Simulation summary

With HSE06 hybrid DFT, we obtain for ordered Ba0.25Sr0.5Ca0.25O (space group Cmmm, no. 65) (-1.6% biaxial strain parallel to (001)) a theoretical smallest direct gap of 4.260 eV.